{"formula": "Fe2CoB2", "sg": "Immm", "case": "at 5 GPa", "xc": "PBEsol", "net magnetic moment μ [μB per atom]": 0.74}
{"formula": "Y5SeP4", "sg": "R-3m", "case": "fixed Sc5SeP4 cell", "xc": "HSE06", "calculated bandgap energy [eV]": 0.00}
{"formula": "MnFe4Pt3", "sg": "Pmm2", "xc": "r2SCAN", "remark": "not the ground state", "net magnetic moment μ [μB per atom]": 2.07}
{"formula": "Zr3PdNiCuAl3", "sg": "P-6", "xc": "EAM (force field)", "remark": "doubtful: it relaxed to a cell whose proportions differ from the given one's by over 8%", "volume [Å³ per atom]": 17.3}
{"formula": "Hf3Zr6Ti3Fe2Se4", "sg": "P31m", "xc": "rVV10", "electronic density of states near the Fermi level (within about 0.4 eV) [states/eV per atom]": 0.831}
{"formula": "Y3GaO6", "sg": "R3", "xc": "r2SCAN", "remark": "doubtful", "directionally averaged hole effective mass (harmonic mean) [m_0]": 2.750}
{"formula": "NbWPd8", "sg": "P4/m", "xc": "SCAN", "electronic density of states near the Fermi level (within about 0.2 eV) [states/eV per atom]": 0.633}
{"formula": "ZrAs2O6F2", "sg": "P-3m1", "xc": "r²SCAN+D3(BJ)", "electron effective mass m* [m_0]": 0.63}